DFT results

P-6m2 MoP(10-11) on R3m KNO3(11-20)
functional: r2SCAN+rVV10
remark: this method failed a lab check: work of separation
work of separation: 0.70 J/m^2